Simulation summary

Q: What does vdW-DF-C09 give for WIrTiAl (F-43m, cubic)?
A: The average volume per atom is 15.0 Å³/atom.

Q: What does PET-OMAD-S (machine-learned potential) give for InAl4Sb5 (Imm2)?
A: The average volume per atom is 30.1 Å³/atom.

Task: estimate the LDA result for IrCu<sub>3</sub> (Pmmm, orthorhombic).
Answer: average volume per atom 11.8 Å³/atom

Q: What does rMS-RPBEl give for YHf<sub>2</sub>Ir<sub>2</sub> (Fmmm, orthorhombic)?
A: The average volume per atom is 21.5 Å³/atom.

Q: What does PET-OMAD-S (machine-learned potential) give for AlB4N5 (I-4m2)?
A: The average volume per atom is 6.7 Å³/atom.

Task: estimate the PBEsol result for Ca4BiTeSBr (I-4m2).
Answer: average volume per atom 28.7 Å³/atom

Task: estimate the HSE06 result for Mg3Zn3Se5Te (P3m1).
Answer: average volume per atom 25.8 Å³/atom

Q: What does r2SCAN+D3(BJ) give for ZnN6 (P21/c)?
A: The average volume per atom is 13.5 Å³/atom.

Task: estimate the HSEsol+SOC result for Co2AlGe2 (P-3m1).
Answer: average volume per atom 12.7 Å³/atom

Task: estimate the MS-PBEl result for PtPdAgGa (P4mm, tetragonal).
Answer: average volume per atom 15.1 Å³/atom

Q: What does vdW-DF3-opt1 give for ScLaPt<sub>2</sub>Al<sub>2</sub> (P-3m1, trigonal) (pressurized to 12 GPa)?
A: The average volume per atom is 17.9 Å³/atom.

Q: What does PBEsol give for Cd<sub>3</sub>HgSb<sub>4</sub>As<sub>4</sub> (R3m, rhombohedral)?
A: The average volume per atom is 24.4 Å³/atom.